Computed values

With DFT (PBEsol), we obtain for As1 B2 Sb1 [P-4m2] an elastic constant C33 of 231.3 GPa, an elastic constant C44 of 120.6 GPa, a Poisson's ratio (Hill average) of 0.166, a Vickers hardness (empirical estimate) of 15.54 GPa, a longitudinal speed of sound in a polycrystal of 6.657 km/s and a transverse speed of sound in a polycrystal of 4.214 km/s.